Simulation summary

NbRuCo4 (F-43m) was studied in N12, where its electronic density of states near the Fermi level (within about 0.4 eV) equals 1.464 states/eV per atom, its spin polarization ratio near the Fermi energy equals -41.65 % and its largest single-site spin moment (m_max) equals 1.322 μB. A neutral Se vacancy (site 1 of 5) in HfPd4Te5Se5 (P3m1) (45-atom cell) was studied in HSE, where its electronic density of states near the Fermi level (within about 0.4 eV) equals 0.329 states/eV per atom. Ge_Mn in Heusler MnCo2Si (1 in 8) was studied in HSE12s, where its electronic density of states near the Fermi level (within about 0.4 eV) equals 0.479 states/eV per atom, its spin polarization ratio near the Fermi energy equals -49.67 %, its net μ_spin per cell equals 45.81 μB and its largest single-site spin moment (m_max) equals 3.784 μB. CuGa2Te4 (P-42m) was studied in GGA-PBEsol, where its electronic density of states near the Fermi level (within about 0.4 eV) equals 0.429 states/eV per atom. Within rev-vdW-DF2, neutral V_Sb in ZrNbSb (Pnma) (24-atom cell) is found to have an electronic density of states near the Fermi level (within about 0.4 eV) of 0.626 states/eV per atom. Within GGA-PBEsol, Sn substituting for Ru in B2 RuAl (Pm-3m) (1 in 16) is found to have an electronic density of states near the Fermi level (within about 0.4 eV) of 0.636 states/eV per atom. In_Ge (next to 2 Ge, 2 Ta and 7 V) in Ta3V7Ge6 (P-62m) (1 in 12) was studied in r2SCAN+SOC, where its electronic density of states near the Fermi level (within about 0.4 eV) equals 0.617 states/eV per atom. Within GGA-PBEsol, Zn_Fe in FePdNi2N (P4/mmm) (1 in 6) is found to have an electronic density of states near the Fermi level (within about 0.4 eV) of 0.940 states/eV per atom, a spin polarization ratio near the Fermi energy of -40.25 %, a net μ_spin per cell of 19.43 μB and a largest single-site spin moment (m_max) of 2.628 μB. Within HSE, Si_Ga (next to 4 Cu, 9 Ga and 1 Sc) in ScCu5Ga7 (Cm) (1 in 14) is found to have an electronic density of states near the Fermi level (within about 0.4 eV) of 0.216 states/eV per atom. Within r²SCAN, Ba substituting for Y in tetragonal YC2 (I4/mmm) (1 in 8) is found to have an electronic density of states near the Fermi level (within about 0.4 eV) of 0.254 states/eV per atom. Within HSE03, As_O (6-fold site) in SrCu2O3 (Pmmn) (1 in 24) is found to have an electronic density of states near the Fermi level (within about 0.4 eV) of 0.241 states/eV per atom. Neutral Ni_Rh (site 1 of 2) in RuRh2NiAl4 (Amm2) (32-atom cell) was studied in GGA-PBEsol, where its electronic density of states near the Fermi level (within about 0.4 eV) equals 0.360 states/eV per atom.